At the r2SCAN+rVV10 level, Zr₆TeS₁₇ (space group Pm, monoclinic) shows a bulk modulus B of 40 GPa.
At the r²SCAN level, Na₂BiSbS₄ (space group P2₁/m, monoclinic) shows a bulk modulus B of 38 GPa.
At the r²SCAN level, Ca₂Zr₇O₁₆ (space group C2/m, monoclinic) shows a bulk modulus B of 142 GPa.
According to r2SCAN+rVV10, HfAs₂S₂ (space group P3̄m1, trigonal) has a bulk modulus B of 33 GPa.